First-principles data

* Y4MnS7 [Cm]: r2SCAN+rVV10 net magnetization 0.0 Bohr magnetons per atom
* Cs2RbLuH6 [Fm-3m]: r²SCAN net magnetization 0.0 Bohr magnetons per atom
* CsNaAl2Te2S2 [C2/m]: r2SCAN+rVV10 net magnetization 0.0 Bohr magnetons per atom
* Al2W3N6 [P6322]: r²SCAN net magnetization 0.0 Bohr magnetons per atom
* Li$_{2}$AgCdC$_{8}$ [P$\bar{6}$m2, #187]: r²SCAN net magnetization 0.0 Bohr magnetons per atom
* Ba3In3Ge2TaO14 [P3]: HSE net magnetization 0.0 Bohr magnetons per atom
* cubic Ni$_{4}$N: r²SCAN (remark: the magnetic order is undecided) net magnetization 0.2 Bohr magnetons per atom
* Li2MnTiO4 [P4122]: r2SCAN+U net magnetization 0.0 Bohr magnetons per atom
* HfPd$_{5}$Pb$_{2}$ [I4/mmm, #139]: r²SCAN net magnetization 0.0 Bohr magnetons per atom
* CoIr$_{2}$Pt$_{2}$Al$_{4}$ [I4/mmm, #139]: r²SCAN (remark: the magnetic order is undecided) net magnetization 0.1 Bohr magnetons per atom
* Ni2InRuO6 [R3]: r²SCAN net magnetization 0.1 Bohr magnetons per atom
* Ba$_{4}$Bi$_{2}$S$_{7}$ [R$\bar{3}$m, #166]: r2SCAN+rVV10 net magnetization 0.0 Bohr magnetons per atom